First-principles data

LDA run on Ruddlesden-Popper Sr4Ti3O10, (001) film at +1% biaxial strain, space group Cmce (remark: not checked against measurements; one mode may be slightly unstable) finished: calculated bandgap = 1.86 eV
HSE06 on r²SCAN+rVV10 geometries run on 180° domain wall on (010) in polar orthorhombic (Pca21) HfO₂, with the tetragonal pattern reversed and the polar layers in register, which is locally Pbca (remark: not checked against measurements) finished: calculated bandgap (of a single domain, on the supercell's k-mesh) = 6.12 eV, calculated bandgap (with the walls, on the supercell's k-mesh) = 6.02 eV, valence band edge relative to the single-domain value = -0.01 eV, conduction band edge energy referenced to the single-domain conduction band edge = -0.10 eV
HSE06 on r²SCAN+rVV10 geometries run on wurtzite AlN co-doped with Mg on 2.08% of cation sites and O on 2.08% of anion sites, fully relaxed, single Al₄₇MgN₄₇O SQS (remark: this method missed its lab check) finished: calculated bandgap (counting any defect levels) = 5.46 eV
HSE run on wurtzite-type GaN with calcium substituted on 25% and zirconium on 25% of the cation sites, fully relaxed, single Ga₂₄Ca₁₂Zr₁₂N₄₈ SQS (remark: this method missed its lab check) finished: calculated bandgap (counting any defect levels) = 2.55 eV